Simulation summary

With HSE06 ΔSCF on r2SCAN+rVV10 geometries, we obtain for a surface Ti atom (bonded to 6 O; 1.6 Å below the adsorbate-free surface's top heavy atom) beside reacted MeSO3H (split into CH3O3S (on Ti) and H (on O)) on hydroxylated anatase TiO₂(001) at a terminal OH coverage of 4.7 nm⁻² (surface coverage 0.78 nm⁻²) (remark: its lab check passed, but had no case like this; the real surface's full reconstruction is left out; other products may be lower; less sure for a transition metal in a compound) an EB(Ti 2p3/2) − EB(substrate Ti 2p3/2) of -0.24 eV.
Calculations on a surface Ti atom (bonded to 8 Si, and to I of the adsorbate; level with the adsorbate-free surface's top heavy atom; one of 4 alike) beside reacted SiI4 (split into Si (on Si and Ti) and 4 × I (on Ti)) on clean C54-TiSi₂(001) (surface coverage 0.64 nm⁻²) with r2SCAN ΔSCF on r2SCAN+rVV10 geometries (remark: its lab check passed, but had no case like this; the thin slab distorts; the surface is metastable, as it has a lower form; other products may be lower) yield an EB(Ti 2p3/2) − EB(substrate Ti 2p3/2) of 0.70 eV, a Ti 2p3/2 CLS in the initial-state approximation, relative to the substrate peak of 0.90 eV and a final-state contribution to the Ti 2p3/2 core-level shift relative to the substrate peak of -0.20 eV.
Calculations on a Ti atom (in C6H18N3Ti; bonded to 3 N, and to 3 O of the surface) of the adsorbed product of the step O-H* + Ti(NMe2)4 → O-Ti(NMe2)3* + HNMe2 on hydroxylated β-Ga2O3(010), with 5.8 terminal OH and 5.8 bridging OH per nm² (coverage 0.73 per nm²) with r2SCAN ΔSCF on r2SCAN+rVV10 geometries (remark: not checked against measurements; the product may have lower forms; less sure for a transition metal in a compound) yield a core-level Ti 2p3/2 binding-energy shift (relative to Ti bonded to 4 N in gaseous Ti(NMe2)4) of 1.05 eV, an initial-state part of the Ti 2p3/2 shift (relative to Ti bonded to 4 N in gaseous Ti(NMe2)4) of 1.97 eV and a final-state (screening) part of the Ti 2p3/2 shift (relative to Ti bonded to 4 N in gaseous Ti(NMe2)4) of -0.92 eV.
With RPBE ΔSCF on r2SCAN+rVV10 geometries, we obtain for a surface Ti atom (bonded to 5 N, and to Si of the adsorbate; 0.1 Å below the adsorbate-free surface's top heavy atom; one of 2 alike) beside the adsorbed product of the step Si2Cl6 → SiCl3* + SiCl3* (SiCl3 = trichlorosilyl) on bare TiN(100) (coverage 0.86 per nm²) (remark: its lab check passed, but had no case like this; the product may have lower forms) an EB(Ti 2p3/2) − EB(substrate Ti 2p3/2) of -0.01 eV.